DFT results

| Crystal | System | Theory | Remark | Result |
|---|---|---|---|---|
| the reactant complex of the gas-phase reaction WCl5 + SiF(OSiH3)3 → WCl4F + SiCl(OSiH3)3 | doublet; second reactant: a molecular model of a fluoride; surface modeled: silica | ωB97X-D3(BJ) | - | d(W–Cl) for the bond broken by the reaction 2.32 Å; W-Cl Mayer bond order (bond broken by the reaction) 1.03; d(Si–F) for the bond broken by the reaction 1.57 Å; Si-F Mayer bond order (bond broken by the reaction) 1.23; W-F internuclear distance for the bond formed in going from reactants to products 3.65 Å; Mayer bond index of the W-F bond that the reaction creates 0.00 |
| the gas-phase reaction Si(CH3)3(NHSi(CH3)3) + Si(O)(OSiH3)3 → Si(CH2)(CH3)2(NHSi(CH3)3) + Si(OH)(OSiH3)3 | second reactant: a molecular model of a non-bridging oxygen, which is an Si-O radical; surface modeled: silica | PBE0-D3(BJ)//ωB97X-D3(BJ) | not checked against measurements | enthalpy change from reactants to products at 298 K -84.0 kJ mol⁻¹ |
| amorphous Ga2O3 | O atom (bonded to 3 Ga at 1.90 to 2.01 Å), defect-free, quenched sample 3 | HSE06 on r2SCAN geometries | such values missed their lab check; a learned potential made the glass | ¹⁷O quadrupole coupling C_Q (eQV_zz/h) 7.22 MHz |
| initially bare (10-10) surface of wurtzite ZnO after O→S exchange of 0.7 per nm² | periodic surface cell, 1.34 nm² in area | r2SCAN+rVV10 | - | VBM position of the slab on the absolute vacuum scale -5.93 eV; conduction band minimum of the slab relative to vacuum -4.75 eV |
| 3-layer stack of WSi2N4 in AbBcBbA CaAbAaC AbBcBbA stacking | site letters run upward through the stack, cations lowercase and anions uppercase | DFT-LDA | not checked against measurements | unit-cell parameter frozen at the single-layer value 2.885 Å; electrostatic potential difference (vacuum above minus vacuum below) 0.0 mV; out-of-plane dipole moment per unit area P_2D (positive upward) 0.000 pC/m |
| uncovered Cu(111) compared with a SiOCH surrogate, methylated amorphous SiO2 carrying 2.8 Si-bound CH3 and 1.4 OH per nm² | initial uptake of bis(ethylcyclopentadienyl)ruthenium after the inhibitor diethyl sulfide (100 Pa; a layer with a one-molecule gap in each cell wherever it stays), under 10 Pa of precursor | transition-state theory on r2SCAN+rVV10 (no better than guessing on published processes) | this method missed its lab check on sticking probabilities; first steps on ideal surfaces, not a film's selectivity; one patch of a glass that a learned potential made; the slab may have a lower form; this approach missed its lab check on selectivity; uptake on Cu(111) is rough; uptake on SiOCH may be too high | log10(R_Cu(111)/R_SiOCH) for uptake at 250 °C 12.6; log10(R_Cu(111)/R_SiOCH) for uptake at 350 °C 12.6 |
| clean ruthenium (0001) surface | reaction Ru(EtCp)(dmpd) → C14H19Ru* + H* (by C-H scission; Ru(EtCp)(dmpd) = (2,4-dimethylpentadienyl)(ethylcyclopentadienyl)ruthenium) at a full inhibitor layer of butylphosphonic acid (bound by BuPO3H2 → PC4H10O3* + ½ H2; 5.7 per nm²), less one molecule per cell,, 1.57 nm² of surface per supercell | r2SCAN+rVV10 | an unconfirmed saddle; the reference layer relaxed to a lower form | TS bond length of the reacting C–H pair 1.75 Å; TS bond length of the reacting H–Ru pair 2.90 Å; TS bond length of the reacting C–Ru pair 4.05 Å |
| sapphire (aluminum oxide) | (F_O–Zn_Al) defect complex, charge 0, atom: Zn with 5 O at 1.89 to 2.22 Å and 1 F at 2.36 Å, part of the defect | r2SCAN ΔSCF | such values missed their lab check, which had only other elements | Zn 2p core-level binding energy shift relative to substitutional Zn on the Al site in charge state -1 0.75 eV; initial-state term of ΔEB(Zn 2p) (reference: Zn on the Al site, defect charge -1) 0.80 eV; final-state relaxation contribution to the Zn 2p BE shift (reference: Zn on the Al sublattice at charge -1) -0.05 eV |
| a free-standing (-101) film of 8 cation layers cut from monoclinic (P21/c) HfO2 | with 3 HF taken up on each face per 35 Å² cell | r2SCAN+rVV10 | not checked against measurements; sensitive to the arrangement of H; the k-mesh can miss a band edge | χ (bulk CBM, two-surface average) 3.46 eV |
| O2 on the bare p(2×2)-reconstructed Ge(100) surface with buckled dimers | coverage 0.78 per nm², reacted: split into 2 × O (on Ge), 1 O-O bond opened | rev-vdW-DF2//r2SCAN+rVV10 | the same calculation in r2SCAN+rVV10 missed its lab check; other products may be lower | adsorption energy with surface reaction, referenced to the gas-phase molecule (exothermic negative) -4.91 eV |
| a-InGaZnO (In:Ga:Zn = 2:3:1) | O atom (bonded to 3 Ga at 1.86 to 1.92 Å), melt-quench model no. 1, without defects | HSE06 on r2SCAN geometries | such values missed their lab check; a learned potential made the glass | ¹⁷O quadrupole coupling C_Q (eQV_zz/h) 6.78 MHz |
| a-InGaZnO (In:Ga:Zn = 3:1:1) | O atom (bonded to 4 In; 3.44 Å from the defect) at interstitial H (charge -1; as a hydroxyl; nearest metals In at 2.5 Å, In at 2.6 Å, In at 2.7 Å, Zn at 2.8 Å and In at 2.8 Å) | r2SCAN meta-GGA | such values missed their lab check; a learned potential made the glass; metals trap two of the electrons, and in HSE06 such forms are almost never as stable as charge +1; includes a lasting rearrangement of the glass | ¹⁷O quadrupole coupling C_Q (eQV_zz/h) 3.30 MHz; EFG tensor asymmetry 0.09 |
| amorphous indium gallium oxide with an atomic In:Ga ratio of 1:5 | Ga atom (neighbours O at 1.80, 1.93, 2.11 and 2.23 Å; H at 1.56 Å; nearest metal Ga at 2.89 Å; 1.56 Å from the defect) at interstitial H (charge -1; as H on metal; nearest metals Ga at 1.6 Å, Ga at 2.0 Å, Ga at 2.4 Å, In at 3.1 Å and Ga at 3.2 Å) | r2SCAN ΔSCF | not checked against measurements; a learned potential made the glass; usually not the lowest form at this charge; without the cell's charged background, about 0.2 eV higher per unit of positive charge | XPS chemical shift ΔEb of the Ga 2p level relative to its mean in the defect-free film -0.27 eV |
| O3(ads) on bare β-phase Mo2N(001) | adsorbed without dissociation, 0.69/nm² | rev-vdW-DF2 | the same calculation in r2SCAN+rVV10 missed its lab check; the surface is metastable, as it has a lower form; at best metastable, as a reacted form is lower in r2SCAN+rVV10 | adsorption energy (negative if bound) -4.84 eV |
| clean tungsten (110) surface | full inhibitor layer of benzoic acid (bound by PhCOOH → C7H5O2* + ½ H2), inhibitor coverage 2.0 nm⁻² (molecules), 1.48 nm² cell | r2SCAN+rVV10 | this method missed its lab check on layers' densities and losses | mean reaction energy per molecule -4.64 eV; ΔE_rxn for re-adsorbing the most weakly bound molecule -4.76 eV |
| m-HfO2(010) with TiN(001) top and bottom electrodes and 7.5 additional O atoms per nm² | O atom (bonded to 1 Al at 1.87 Å and 3 Hf at 2.18 to 2.21 Å; bonded to the added Al; 4.4 Å into the monoclinic HfO2(010) from the electrode's outer plane) at Al on Hf's site (3.4 Å into the monoclinic HfO2(010) from the electrode's outer plane) in a stack | PBEsol ΔSCF on r2SCAN geometries | atoms' shifts narrowly missed their lab check; one small model of the interface; the shift's zero is unsure by a few tenths of an eV | O 1s CLS vs. the average BE 3–5.5 Å from the metal in defect-free m-HfO2(010) 0.41 eV; frozen-orbital (initial-state) contribution to the O 1s BE shift relative to the mean line of defect-free monoclinic HfO2(010) at 3–5.5 Å from the metal 0.22 eV; final-state relaxation contribution to the O 1s binding energy shift relative to the average for atoms 3 to 5.5 Å from the metal in pristine monoclinic HfO2(010) 0.19 eV |